Computed values

We ran r2SCAN+D3(BJ) on the aluminum diboride (11-20) surface (#191) (4.5 Å thick film) and found that its N(E) within ~0.2 eV of E_F is 0.298 states/eV per atom.

When the Nb4MoGe3 (101) surface (#140) (4.5 Å thick film) is calculated with PBEsol, the N(E) within ~0.2 eV of E_F is 0.756 states/eV per atom.